Calculated properties

| crystal | symmetry | theory | Re ε_r at 633 nm wavelength | ε_2 at 633 nm |
|---|---|---|---|---|
| orthorhombic PdCa2Ge3 | Fmmm, orthorhombic | r2SCAN meta-GGA | 9.8 | 14 |